Calculated properties

According to rev-vdW-DF2, RhCp adsorbed on Si-terminated MnP-type RhSi(011) (axes b < a < c) precovered with 15.2 Si per nm² (surface cell area 1.58 nm²) has a minimum adsorbate–surface Rh–Si distance of 2.28 angstrom, a r_max(Rh–C), adsorbate-internal bonds of 2.31 angstrom and a max. C-C bond length (adsorbate) of 1.44 angstrom.

According to RPBE//rev-vdW-DF2, Cl loss from adsorbed NiCl2 to give NiCl* and Cl* on the Ni/Si termination of NiSi(111) after preadsorption of 5.2 CH3/nm² (surface cell area 1.16 nm²) (remark: the barrier may be too high, as the path starts above the reactants' lowest state; the layer rearranges into a higher form than its reference, and a lower one may exist) has a reverse activation energy relative to the separately adsorbed products of 0.71 eV, a transition-state energy referenced to the vapour-phase reactant of -1.13 eV and a transition-state destabilisation relative to the clean surface, both energies referenced to the gas (positive = less stable) of 1.64 eV.